Calculated properties

r2SCAN+SOC run on CoGePtSi (P4mm), in the PtTiGeSi lattice finished: largest local magnetic moment (spin contribution) = 1.046 μ_B, maximum on-site orbital magnetic moment (absolute value) = 0.051 μ_B
hybrid DFT (HSE06) run on CaFeGeO6Sr (P4/nmm) finished: largest local magnetic moment (spin contribution) = 3.625 μ_B
r2SCAN+SOC run on CoCs2O6Rb (Fm-3m) finished: largest local magnetic moment (spin contribution) = 1.592 μ_B, maximum on-site orbital magnetic moment (absolute value) = 0.011 μ_B
MS-B86bl run on Ba3CaCo2O8 (P-3m1) (remark: not the ground state) finished: largest local magnetic moment (spin contribution) = 3.083 μ_B
hybrid DFT (HSE06) run on cubic O3SrV (Pm-3m), [110], [001] shear strain component = +4.5% finished: largest local magnetic moment (spin contribution) = 0.849 μ_B
AM05+U run on CuFeO2 (P6_3/mmc), ↑↑↓↓ (remark: doubtful: it relaxed to a cell whose proportions differ from the given one's by over 8%) finished: largest local magnetic moment (spin contribution) = 4.363 μ_B, energy relative to the FM-initialized state = -3.019 meV per Fe atom; vs lab value: CuFeO2 (delafosite, R-3m): ordered moment = 4.4 μB (for Fe)
TPSSh run on CuGaMnS3 (P1), all spins aligned parallel finished: largest local magnetic moment (spin contribution) = 4.324 μ_B
hybrid DFT (HSE06) run on NpCuSbO (P4/nmm) finished: largest local magnetic moment (spin contribution) = 3.385 μ_B
r2SCAN+rVV10 run on melilite-type Ge2MnOS6Sr2, ferromagnetically ordered finished: largest local magnetic moment (spin contribution) = 4.322 μ_B
DFT (PBEsol) run on Cu2MnS3SeSi (Cm), pressure: 7.5 GPa finished: largest local magnetic moment (spin contribution) = 4.006 μ_B
DFT (PBEsol) run on Mg6MnO8 (Fm-3m) finished: largest local magnetic moment (spin contribution) = 2.465 μ_B
HSEsol run on Br4FeNa2 (Cmmm), all spins aligned parallel finished: largest local magnetic moment (spin contribution) = 3.635 μ_B